Calculated properties

We ran r2SCAN+rVV10//rev-vdW-DF2 on the reaction SiI2N(C(CH3)(NCH3))(CH3)* → SiIN(C(CH3)(NCH3))(CH3)* + I* on Ni/Si-terminated NiSi(111) (remark: not checked against measurements) and found that its ΔEr (each adsorbed species calculated separately) is -0.50 eV. When gaseous CClBr (name: bromochloromethylene) is calculated with ωB97X-D3(BJ), the net Hirshfeld charge on the C atom is -0.08 e, the net Hirshfeld charge on the Cl atom is 0.05 e and the net Hirshfeld charge on the Br atom is 0.03 e. We ran r2SCAN+rVV10 on Si(OEt)4 adsorbed on 4H-SiC(0001), with one OH on each top Si atom (molecular adsorption, coverage 0.56 nm⁻²) (remark: an idealized termination) and found that its E_def,surf is 0.20 eV, its deformation energy of the adsorbate is 0.12 eV, its interaction energy of the deformed adsorbate and surface is -1.25 eV and its non-local dispersion part of the adsorption energy is -0.61 eV. When Mo on Ir's site in amorphous Ir45Ta55 (mean over sites) is calculated with r2SCAN (remark: not checked against measurements; a learned potential made the glass; only 2 sites gave a value; sites were chosen for an easy hop of the host's atom), the defect-pair binding energy with a neighbouring V_Ir (positive: attractive, negative: repulsive) is -0.16 eV. We ran rev-vdW-DF2//r2SCAN+rVV10 on SiH3(NiPr2) adsorbed on bare MgO(100) (coverage 0.71 per nm², intact) (remark: not checked against measurements) and found that its adsorption energy (negative if bound) is -0.74 eV. We ran HSE06 on r2SCAN geometries on an O atom (bonded to 1 In, 1 Ga and 2 Zn; 2.56 Å from the defect) at an O vacancy (charge +2; the missing O was bonded to 2 Ga and 2 Zn; nearest metals Zn at 1.8 Å, Zn at 2.5 Å, Ga at 2.5 Å, Ga at 2.6 Å and Zn at 3.5 Å) in amorphous InGaZnO4 of low density (5.24 g/cm³) (remark: such values missed their lab check; a learned potential made the glass; includes a lasting rearrangement of the glass) and found that its NQCC C_Q for ¹⁷O is 3.41 MHz. We ran transition-state theory on r2SCAN+rVV10 on bis(ethylcyclopentadienyl)ruthenium adsorbed on a full inhibitor layer of aniline (bound by aniline → C6H6N* + ½ H2; 2.6 per nm²) on pristine Mo(110) (1.54 nm² surface unit cell) (remark: not checked against measurements; with estimated vibrations) and found that its Arrhenius desorption activation energy of the intact molecule at 250 °C is 0.70 eV, its log10 of the desorption prefactor of the molecularly adsorbed species in s⁻¹ at 250 °C is 18.2, its log10 of the rate constant for non-dissociative desorption in s⁻¹ at 150 °C is 9.9, its log10 of the rate constant for non-dissociative desorption in s⁻¹ at 250 °C is 11.5 and its log10 of the rate constant for non-dissociative desorption in s⁻¹ at 350 °C is 12.6. When the gas-phase dissociation Zn(NHMe) → Zn + NHMe is calculated with CCSD(T)//ωB97X-D3(BJ) (remark: not checked against measurements), the ΔE_diss(0 K) is 0.73 eV.